Simulation summary

Compound  Symmetry  Theory  Valley splitting at the valence band maximum (r2SCAN) [meV]
CsBrO$_3$ (cesium bromate)  R3m  r2SCAN with spin-orbit coupling  0.000
Ba2RuH6  Fm-3m  r2SCAN with spin-orbit coupling  0.000
LiGaTeCl$_2$  Pmn2$_1$  r2SCAN with spin-orbit coupling  0.000
Cd$_2$TlAsTe  P3m1  r2SCAN with spin-orbit coupling  0.000
NaPbLaI$_3$Br$_3$  P3  r2SCAN with spin-orbit coupling  0.000
lithium zinc iodide LiZnI$_7$  P1  r2SCAN with spin-orbit coupling  0.000
Ba11Sb3Te5F21  P3m1  r2SCAN with spin-orbit coupling  142
PdIBr  P2$_1$  r2SCAN with spin-orbit coupling  0.000